Calculated properties

Compound  Space group  Case  Functional  Remark  Result
Ge2TiCl8  C2/m  -  rVV10  doubtful  hole eff. mass (directional harmonic avg.) 0.698 m_0
NaCdPS4  #82  -  mBJ  -  hole eff. mass (directional harmonic avg.) 2.422 m_0
KBrCl2  #166  -  TASK  -  hole eff. mass (directional harmonic avg.) 1.852 m_0
LiHgBr3 (lithium mercury bromide)  #12  -  rVV10  -  hole eff. mass (directional harmonic avg.) 1.018 m_0
Na3Ag3SbAs  #160  -  BLYP  -  hole eff. mass (directional harmonic avg.) 0.398 m_0; mixing energy relative to Na3Ag3Sb2 and Na3Ag3As2 in the R-3m structure 2.139 meV/atom
SrGaAlSe4 (strontium gallium aluminum selenide)  #125  -  r2SCAN+D3(BJ)  -  hole eff. mass (directional harmonic avg.) 0.726 m_0
Mg2AgAlTe4 (magnesium silver aluminum telluride)  #121  -  PBEsol  -  hole eff. mass (directional harmonic avg.) 0.380 m_0; G_VRH 13.68 GPa; VRH-averaged elastic modulus E 37.01 GPa; elastic stiffness c11 53.70 GPa; elastic stiffness c12 36.49 GPa
CsNaS (cesium sodium sulfide)  #166  -  SCAN  doubtful  hole eff. mass (directional harmonic avg.) 4.253 m_0
LiInO2  I41/amd  -  r2SCAN  -  hole eff. mass (directional harmonic avg.) 0.964 m_0
In2GaAlSb4  Cm  -  r2SCAN  -  hole eff. mass (directional harmonic avg.) 0.070 m_0
Au2HfCl2Br4  #12  -  PBEsol  -  hole eff. mass (directional harmonic avg.) 2.040 m_0
Ba3SrSi2S8  C2  -  r2SCAN  doubtful  hole eff. mass (directional harmonic avg.) 1.438 m_0
Ag2AlGaO4  P-6m2  2 + 2 superlattice  PBEsol  doubtful  hole eff. mass (directional harmonic avg.) 1.173 m_0
Bi2Te2O7  #12  -  r2SCAN+rVV10  doubtful  hole eff. mass (directional harmonic avg.) 1.595 m_0
SrGaTaO5 (strontium gallium tantalum oxide)  #15  -  r2SCAN  -  hole eff. mass (directional harmonic avg.) 2.589 m_0
MgCd3Pb2O8 (magnesium cadmium lead oxide)  #166  -  TASK  doubtful  hole eff. mass (directional harmonic avg.) 2.259 m_0
SrSn2Te3 (strontium tin telluride)  #164  -  PBEsol  -  hole eff. mass (directional harmonic avg.) 0.166 m_0; G_VRH 24.99 GPa; VRH-averaged elastic modulus E 62.68 GPa; elastic stiffness c11 73.11 GPa; elastic stiffness c12 18.95 GPa
NaGaIn2I6 (sodium gallium indium iodide)  #148  -  r2SCAN+SOC  -  hole eff. mass (directional harmonic avg.) 2.615 m_0
Ag2B2Te2SSe  #5  -  r2SCAN  -  hole eff. mass (directional harmonic avg.) 0.441 m_0; Γ-point frequency of the computational cell's topmost phonon branch 626.6 cm^-1
Sr2TiPbO6 (strontium titanium lead oxide)  #12  -  HISS  doubtful  hole eff. mass (directional harmonic avg.) 0.657 m_0
BiPS2I2  #6  -  PBEsol+D3  -  hole eff. mass (directional harmonic avg.) 0.727 m_0
SrAl2Po4  #97  -  PBEsol  -  hole eff. mass (directional harmonic avg.) 0.163 m_0
LiInTe2  P-3m1  -  GAM  doubtful: the gap is so narrow that the bands may be inverted  hole eff. mass (directional harmonic avg.) 0.411 m_0
InGa4Sb2P3  #8  -  HSE06  -  hole eff. mass (directional harmonic avg.) 0.154 m_0; mixing energy relative to InGa4Sb5 and InGa4P5 in the Imm2 structure 45.32 meV/atom